compound & space group & theory & remark & E$_{mix}$ (ref. W$_2$MoO$_9$ and Te$_2$MoO$_9$, both P$\bar{3}$m1) [meV atom⁻¹] \\
\hline
WTeMoO$_9$ & P3m1, no. 156 & DFT-r2SCAN & doubtful: it includes the strain energy of another functional's geometry & -24.08 \\